Formula  Case  Theory  Remark  Segregation energy of In from the film's middle, negative if favorable [eV per In]
m-Hf<sub>0.5</sub>Zr<sub>0.5</sub>O<sub>2</sub> (-111) slab in vacuum (P21/c, 6 cation layers)  plane-by-plane Hf–Zr alternation, no passivation, In_Hf ×2 and V_O ×1 per 44 Å², dopants in the second cation plane  PBEsol on r²SCAN+rVV10 geometries  the same calculation in r2SCAN+rVV10 missed its lab check; includes a move of the O vacancy to the surface  -0.264